Computed values

CoRuSi4 (P4/mmm, #123) by LDA => density of states within about 0.4 eV of the Fermi level 0.409 states/eV per atom